Calculated properties

alpha-Tb2S3, N_S defect, multiplicity 4, Wyckoff letter c, fractional position 0.12, 0.25, 0.94 by r²SCAN with HSE06 band edges (remark: 4f levels left out) => (+/−) transition level above the valence band 0.85 eV, (+/−) transition level below the conduction band 0.47 eV
K3BAs2 (space group C2/c), O on As's site by DFT-HSE06 => (+/0) donor level above the valence band 1.90 eV, (+/0) donor level below the conduction band 0.20 eV, (0/−) acceptor level above the valence band 2.06 eV, (0/−) acceptor level below the conduction band 0.05 eV
Ge3SeS2 (space group P21/m), S_Ge defect, 2e Wyckoff site, (x, y, z) = (0.34, 0.25, 0.83) by DFT-HSE06 (remark: further charges may be stable) => (0/2−) transition level above the valence band 0.23 eV, (0/2−) transition level below the conduction band 0.67 eV
AgZnInSe3 (space group Cm), Sm on Ag's site by DFT-HSE06 (remark: further charges may be stable; 4f levels left out) => (2+/+) double donor level above the valence band 0.89 eV, (2+/+) double donor level below the conduction band 0.06 eV, (+/0) donor level above the valence band 0.94 eV, (+/0) donor level below the conduction band 0.01 eV
C10H10Na2O8S2 (space group P21/c), V_H defect, 4e Wyckoff site, (x, y, z) = (0.32, 0.24, 0.87) by r²SCAN+rVV10 with HSE06 band edges => (0/−) acceptor level above the valence band 3.34 eV, (0/−) acceptor level below the conduction band 0.41 eV
LaGaTe2 (space group P21/m), As_Te defect, 2e Wyckoff site, (x, y, z) = (0.72, 0.25, 0.93) by DFT-HSE06 (remark: further charges may be stable) => (+/−) transition level above the valence band 0.21 eV, (+/−) transition level below the conduction band 1.31 eV
Mg3ZrTi2N6 (space group C2/m), V_N defect, 8j site at (0.25, 0.17, 0.27) by DD-RSH-CAM (remark: further charges may be stable; By its imaginary polar vibration the perfect crystal would distort at 0 K, and these numbers are for the undistorted form) => (3+/2+) triple donor level above the valence band 1.05 eV, (3+/2+) triple donor level below the conduction band 0.61 eV, (2+/+) double donor level above the valence band 1.47 eV, (2+/+) double donor level below the conduction band 0.19 eV, (+/0) donor level above the valence band 1.66 eV, (+/0) donor level below the conduction band 0.00 eV
SrLaAgSe2S (space group Cmcm), Y_Sr defect by DD-RSH-CAM => (+/0) donor level above the valence band 2.51 eV, (+/0) donor level below the conduction band 0.05 eV
Bi2(SeO3)2(SeO4) (space group C2/c), N_O defect, 8f lattice site located at 0.21, 0.4, 0.02 by r²SCAN with HSE06 band edges => (3+/2+) triple donor level above the valence band 1.50 eV, (3+/2+) triple donor level below the conduction band 3.49 eV
CaCuSb (space group P63/mmc), Cu_Ca defect by r²SCAN with HSE06 band edges => (0/−) acceptor level above the valence band 0.01 eV, (0/−) acceptor level below the conduction band 0.29 eV
LaAgOTe (space group P4/nmm), Zr on La's site by DFT-HSE06 => (+/0) donor level above the valence band 1.45 eV, (+/0) donor level below the conduction band 0.95 eV, (0/−) acceptor level above the valence band 2.03 eV, (0/−) acceptor level below the conduction band 0.37 eV
BaCaMgAsP (space group Cmc21), Li on Ca's site by DFT-HSE06 => (0/−) acceptor level above the valence band 0.02 eV, (0/−) acceptor level below the conduction band 1.29 eV